According to r2SCAN+rVV10, rhombohedral MgGa₂Se₄ [R3̄m] has a volume of 24.0 A^3/atom.

At the r2SCAN level, tetragonal TmAu₂ [I4/mmm] shows a worst-axis ρ0λ of 16.5 ×10⁻¹⁶ Ω m².

At the r2SCAN level, trigonal NbV₃C₂P₂ [P3m1] (remark: metallic, and in good metals electrons carry most of the heat) shows a B/G ratio of 1.50, a longitudinal speed of sound of 8.67 km s⁻¹, a transverse acoustic velocity of 5.15 km s⁻¹, a vm of 5.70 km s⁻¹, a characteristic Debye temperature Θ of 748 K and a minimum lattice thermal conductivity κ_min of 2.0 W/(m·K).

According to r2SCAN+U, tetragonal Ba₂InPuO₆ [I4/m] has a Ba 5p PDOS per atom integrated over occupied states of 5.9, an occupied Ba 5p band centre relative to the VBM of -11.01 eV, an In 5s PDOS per atom integrated over occupied states of 0.6, an occupied In 5s band centre relative to the VBM of -5.22 eV, an In 5p PDOS per atom integrated over occupied states of 0.8 and an occupied In 5p band centre relative to the VBM of -3.25 eV.

According to r2SCAN+rVV10, triclinic AuAsTe [P1̄] has a principal component of the electric field gradient at the arsenic site of -15.8 ×10²¹ V/m², an arsenic electric field gradient (EFG) asymmetry parameter of 0.41, an As NQCC (absolute value) of 119 MHz, a max. NQR freq. (As) of 61.1 MHz, a principal component of the electric field gradient at the tellurium site of 31.1 ×10²¹ V/m² and a tellurium electric field gradient (EFG) asymmetry parameter of 0.24.

According to r2SCAN shifted to the HSE06 gap, monoclinic Na₂B₁₂H₁₂ [P2₁/c] has a long-wavelength limit of the optical refractive index n∞ of 1.74, a high-frequency dielectric constant ε∞ of 3.02, a n(589 nm) of 1.77, a Δn (long-wavelength limit) of 0.015, a birefringence Δn at 589 nm of 0.016 and an Abbe's number of 42.

According to r2SCAN+rVV10, Rb2Mn3Se4 [Ibam] has a bulk elastic modulus of 28 GPa.

According to r2SCAN, WMoMn4 [F-43m] has a principal component of the electric field gradient at the manganese site of 0.96 ×10²¹ V/m², a manganese electric field gradient (EFG) asymmetry parameter of 0.76, a Mn NQCC (absolute value) of 7.70 MHz and a max. NQR freq. (Mn) of 2.12 MHz.

At the r2SCAN+U level, triclinic Sr₂Ca₆Mn₇TiO₂₄ [P1] shows an effective mass of electrons at an angle of 6° to [101] of 0.42 m₀, an effective mass of electrons at an angle of 6° to [101̄] of 0.43 m₀ and an electron effective mass along [010] of 16 m₀.

According to r2SCAN+U shifted to the HSE06 gap, Cs2U3(HPO3)4(PO4)2 [C2/m] has an index of refraction at 589 nm for light polarized 21° from the c-axis of 1.65, a refractive index at 589 nm for light polarized at 12° to a of 1.68 and a refractive index for 589 nm light polarised parallel to the b-axis of 1.69.

At the r2SCAN level, trigonal ordered Sr₀.₅Ca₁.₅NI [P3m1] shows a N 2p PDOS per atom integrated over occupied states of 4.9, an occupied N 2p band centre relative to the VBM of -0.40 eV, an I 5p PDOS per atom integrated over occupied states of 5.7 and an occupied I 5p band centre relative to the VBM of -3.08 eV.

At the r2SCAN level, Sr3Zn7Ga4 [C2/m] shows a bare conduction-electron plasma energy Ep of 4.19 eV, a minimum unscreened plasma energy over polarizations of 3.83 eV, a lowest bulk plasmon energy of 11.94 eV, a localized surface plasmon resonance quality factor −ε1/ε2 at 633 nm of 0.45, a solar absorptance αs (opaque) of 34 % and a visible light transmittance of a 10 nm film of 20 %.